Calculated properties

Calculations on Al₂Cu₂Hf₂NiRh (space group P-4m2) with r²SCAN yield an interband part of Im ε(ω) at a photon energy of 3 eV of 14 and an interband part of Im ε(ω) at a photon energy of 5 eV of 14.

Calculations on As₃PSn₄ (space group P4/mmm) with r²SCAN yield an interband part of Im ε(ω) at a photon energy of 3 eV of 16 and an interband part of Im ε(ω) at a photon energy of 5 eV of 2.4.

Calculations on Mg5PdAu2In2 (space group P4/mbm) with r²SCAN yield an interband part of Im ε(ω) at a photon energy of 3 eV of 5.1 and an interband part of Im ε(ω) at a photon energy of 5 eV of 2.4.

With r²SCAN, we obtain for Ag5Zn6Al (space group Immm) an interband part of Im ε(ω) at a photon energy of 0.5 eV of 58, an interband part of Im ε(ω) at a photon energy of 0.75 eV of 39, an interband part of Im ε(ω) at a photon energy of 1 eV of 27, an interband part of Im ε(ω) at a photon energy of 1.25 eV of 27, an interband part of Im ε(ω) at a photon energy of 1.5 eV of 25 and an interband part of Im ε(ω) at a photon energy of 2 eV of 18.

With r²SCAN, we obtain for Co₂Ga₂La (space group I4/mmm) an interband part of Im ε(ω) at a photon energy of 3 eV of 12 and an interband part of Im ε(ω) at a photon energy of 5 eV of 8.2.

Calculations on Mg6RhAg2 (space group P-3m1) with r²SCAN yield an interband part of Im ε(ω) at a photon energy of 0.5 eV of 81, an interband part of Im ε(ω) at a photon energy of 0.75 eV of 39, an interband part of Im ε(ω) at a photon energy of 1 eV of 20, an interband part of Im ε(ω) at a photon energy of 1.25 eV of 16, an interband part of Im ε(ω) at a photon energy of 1.5 eV of 17 and an interband part of Im ε(ω) at a photon energy of 2 eV of 20.

Calculations on CaPtSn₃ (space group I4mm) with r²SCAN yield an interband part of Im ε(ω) at a photon energy of 0.5 eV of 51, an interband part of Im ε(ω) at a photon energy of 0.75 eV of 54, an interband part of Im ε(ω) at a photon energy of 1 eV of 41, an interband part of Im ε(ω) at a photon energy of 1.25 eV of 28, an interband part of Im ε(ω) at a photon energy of 1.5 eV of 22 and an interband part of Im ε(ω) at a photon energy of 2 eV of 25.

Calculations on CeH₅Mn (space group Cmcm) with r²SCAN yield an interband part of Im ε(ω) at a photon energy of 3 eV of 4.7 and an interband part of Im ε(ω) at a photon energy of 5 eV of 6.2.